{"formula": "BeGa2SnAs4", "sg": "I-4", "xc": "r²SCAN", "formation enthalpy [eV atom⁻¹]": -0.4}
{"formula": "Tl2ZnSiSe4", "sg": "I-42m", "xc": "r²SCAN+rVV10", "formation enthalpy [eV atom⁻¹]": -0.6}